Calculated properties

compound, symmetry, system, functional, lowest photon energy hν with α ≥ 10 μm⁻¹ [eV], reflectivity at 589 nm [%], refractive index at 589 nm, extinction coefficient at 589 nm, refractive index at 193 nm, extinction coefficient at 193 nm
gallium(II) bromide (GaBr2), "C2/m, #12", under 3 GPa pressure, SOGGA11, 3.359, 15.49, 2.298, 0.000, 2.109, 1.151
CsF6KTe, "P312, #149", "[0001], [11-20] shear strain component = +1.2%", DFT (PBEsol), 4.300, 5.591, 1.619, 0.000, 1.637, 0.001
S2Se3TeW3, "Cm, #8", "[100], [010] shear strain component = +6.75%", rev-vdW-DF2, 1.692, 44.46, 4.783, 1.002, 1.806, 2.382
KLa2NbO6, "R3, #146", -, DD-PBE0, 6.111, 10.35, 1.948, 0.000, 2.714, 0.449